Within r²SCAN, TlVF6 (space group R-3m) is found to have a calculated electronic band gap of 2.10 eV. Within r²SCAN, GdSc2B6 (space group P6/mmm) is found to have a B0 of 181 GPa. Within HSE, tin dioxide (space group C2/m, no. 12) is found to have a ΔEf of -1.53 eV atom⁻¹. As measured, SnO2 (tetragonal, P42/mnm) has a formation enthalpy of -577.63 kJ/mol (298 K). Mn3CoO4 (space group Pm, no. 6) was studied in HSE, where its V/N equals 12.9 A^3/atom.